Within HSE06, Bi_Te (site 2 of 2) in LaY₂In₃Te₆ (C2/m, monoclinic) (1 in 18) is found to have a substitution energy of 1.83 eV. Within BEEF-vdW, S_Te (site 3 of 4) in Zn₂SeTe (P3m1, trigonal) (1 in 12) (remark: doubtful: it includes the strain energy of another functional's geometry) is found to have a substitution energy of -0.77 eV. Pt substituting for Fe (site 1 of 4) in Fe13Ge3 (Pm-3m) (1 in 26) was studied in PET-OMat-S (machine-learned potential), where its substitution energy equals 0.41 eV. Within AM05, Ba_Na in NaC (Immm, orthorhombic) (1 in 16) (remark: doubtful: it includes the strain energy of another functional's geometry) is found to have a substitution energy of 0.73 eV. Mo_Nb (12-fold site) in Be₂Nb₃ (P4/mbm, tetragonal) (1 in 18) was studied in r2SCAN, where its substitution energy equals -0.30 eV. Within r2SCAN, Ca_Mg (12-fold site) in SrMg₆Zn₄ (P6̄m2, hexagonal) (1 in 18) is found to have a substitution energy of 0.10 eV. Bi_Sn in suredaite (PbSnS₃) (1 in 8) was studied in optPBE-vdW (remark: doubtful: it includes the strain energy of another functional's geometry), where its substitution energy equals 1.09 eV. Within r²SCAN+rVV10, Cs_Ba in Ba₂Sc₂O₅ (Pbam, orthorhombic) (1 in 8) is found to have a substitution energy of 4.84 eV.